DFT results

- cubic SnTa3(100) surface (No. 223): DFT (r2SCAN) work function Φ 4.03 eV
- tetragonal In2AsSe(100) surface (No. 123): DFT (PBEsol) work function Φ 4.23 eV
- ZrTa2C2 (R-3m), (0001) surface: r2SCAN+rVV10 work function Φ 5.05 eV
- cubic AgTe2(100) surface (No. 205): r2SCAN+rVV10 work function Φ 4.99 eV
- orthorhombic Zr4BN3(101) surface (No. 63): DFT (r2SCAN) work function Φ 2.61 eV
- tetragonal Au3Ca5(112) surface (No. 140): DFT (r2SCAN) work function Φ 2.75 eV
- L12 Pt3Fe(111) surface (No. 221): DFT (r2SCAN) work function Φ 5.31 eV
- Hf2AlSi2 (Immm), (110) surface: DFT (r2SCAN) work function Φ 4.31 eV
- monoclinic FeMnB(100) surface (No. 12): DFT (r2SCAN) work function Φ 3.92 eV
- tetragonal Rh2NiYB(112) surface (No. 123), treated as non-magnetic: DFT (r2SCAN) work function Φ 3.94 eV
- orthorhombic V3AsN(130) surface (No. 63): DFT (r2SCAN) work function Φ 4.12 eV
- tetragonal GaReGe(001) surface (No. 129): DFT (r2SCAN) work function Φ 4.59 eV
- Hf4BeN2 (Cmcm), (023) surface: DFT (r2SCAN) work function Φ 3.54 eV
- tetragonal In2Au4Na(112) surface (No. 139): DFT (r2SCAN) work function Φ 4.15 eV
- Ta4NbGe3 (I4/mcm), (211) surface: DFT (r2SCAN) work function Φ 4.30 eV
- monoclinic Al7Pt4La3(112) surface (No. 12): r2SCAN+rVV10 work function Φ 3.71 eV